Calculations on Au1 I1 Te2 in Pmma (r2SCAN-optimized geometry with lattice parameters b < c < a) with LAK (remark: without dispersion, so weakly bound layers or chains may lie too far apart; its Fermi surface is small, so slight doping could change this greatly) yield an average Fermi velocity of 3.76 ×10⁵ m/s.

With scalar-relativistic LDA, we obtain for a free pair of neutral oxygen and strontium atoms (lowest potential curve found, separated-atom asymptote set to zero) (remark: not checked against measurements) an interaction potential at an internuclear distance of 0.45 Å of 862.5 eV, an interaction potential at an internuclear distance of 0.5 Å of 641.5 eV, an interaction potential at an internuclear distance of 0.6 Å of 372.6 eV, an interaction potential at an internuclear distance of 0.7 Å of 217.9 eV, an interaction potential at an internuclear distance of 0.8 Å of 125.2 eV and an interaction potential at an internuclear distance of 0.9 Å of 71.15 eV.

Calculations on a shorted capacitor of tetragonal (P4mm) PbTiO3 (001) between SrO-ended SrMoO3(001) electrodes (17 cation planes thick, ending in TiO2, cubic perovskite SrMoO3 strained to fit the film, abrupt single-domain model) with RPBE on r2SCAN+rVV10 geometries (remark: the same calculation in r2SCAN+rVV10 missed its lab check; sensitive to the k-mesh; carriers spilled into the film in r2SCAN+rVV10, so barriers and fields reflect a pinned band edge, not the interface; includes any change in the interface's bonding) yield a change in electron barrier height on polarisation reversal (pointing away from the electrode minus towards it) of 1.01 eV.

Calculations on one N2 molecule in amorphous Ta2O5 (at one cell's lowest site, centred 2.61 Å from the nearest atom of the undisturbed glass, closest contact N to O 2.59 Å) with r2SCAN+rVV10 (remark: not checked against measurements; a learned potential made the glass) yield a binding energy of the dissolved species in the host (free gas as zero, negative if bound) of -0.09 eV and a ZPE correction to E_sol of 0.05 eV.

Calculations on tetrakis(dimethylamido)hafnium adsorbed on a full inhibitor layer of thiophene (bound by thiophene → C4H3S* + ½ H2; 4.7 per nm²), less one molecule per cell, on bare Cu(111) surface (1.48 nm² surface unit cell) with optB88-vdW//r2SCAN+rVV10 (remark: not checked against measurements) yield an energy of molecular adsorption, with negative values meaning bound of -1.01 eV.

With HSE, we obtain for the vacancy-Cl pair (VAl–ClO) in sapphire (Al₂O₃) (charge -1, spin 1/2, about C1 symmetry, nucleus: Al with 6 O at 1.76 to 2.08 Å, 1.95 Å from the atom with the most spin) an e²qQ/h of ²⁷Al of -5.54 MHz, an electric field gradient asymmetry parameter of 0.62, a Voronoi atomic spin population ρ of -0.006 electrons, a net s-electron spin within the atom's projector augmented-wave sphere of -0.002 electrons, a p contribution to the site's PAW-sphere spin magnetisation of -0.003 electrons and a d-projected spin magnetization within the atom's PAW sphere of -0.001 electrons.

With rev-vdW-DF2//r2SCAN+rVV10, we obtain for Ta(NMe2)5 adsorbed on a free monolayer of MoS2, with one top S in 16 missing (molecular adsorption, coverage 0.72 nm⁻²) (remark: not checked against measurements; the gap nearly closes, so it's sensitive to the cell and method) an adsorption energy, defined as E(adsorbate/surface) − E(surface) − E(free adsorbate) of -0.85 eV.

With HSE06 on r2SCAN geometries, we obtain for a Zn atom (bonded to 4 O at 1.96 to 2.08 Å) in amorphous In-Ga-Zn-O (In:Ga:Zn = 4:1:1) (pristine, quenched model 3) (remark: such values missed their lab check; a learned potential made the glass; the sign means little, as η is near 1) a C_Q (e²qQ/h) of ⁶⁷Zn of 13.0 MHz.

With LAK, we obtain for La replacing Ti in the TiN(001)/m-HfO₂(010)/TiN(001) MIM stack (mixed N/O site (5 N, 1 O), 1.0 Å from the electrode's outermost plane at interface 1, 9.4×10¹³ cm⁻²) (remark: one site in one model; includes a wider rearrangement of the stack; not checked against measurements) a defect formation energy (DFE) at the electrode's EF, w.r.t. La(dhcp) and Ti(hcp) of 0.89 eV.

Calculations on an O atom (neighbours Zn at 1.95 Å (which has 4 O), Zn at 1.98 Å (4 O), Zn at 2.09 Å (3 O), Zn at 2.09 Å (5 O); 2.67 Å from the defect) at interstitial H (charge -1; as H on metal; nearest metals Zn at 1.7 Å, Zn at 1.8 Å, Zn at 1.9 Å, Ga at 3.1 Å and Ga at 3.5 Å) in amorphous Ga-Zn oxide (Ga:Zn = 2:1) with LAK ΔSCF on r2SCAN geometries (remark: not checked against measurements; a learned potential made the glass; usually not the lowest form at this charge; includes a lasting rearrangement of the glass; without the cell's charged background, about 0.2 eV higher per unit of positive charge) yield an O 1s core-level shift (CLS) from the mean O binding energy in the pristine film of -1.10 eV.

Calculations on gaseous ZnMe(OEt) (name: ethoxo(methyl)zinc) with ωB97X-D3(BJ) yield a zero-point vibrational energy of 2.878 eV.

With r2SCAN+rVV10//rev-vdW-DF2, we obtain for the reaction CH2CHCHC* → CHCHCHC* + H* on Mo(110) (remark: the same calculation in rev-vdW-DF2 missed its lab check) a transition-state energy relative to the adsorbed reactant of 0.35 eV.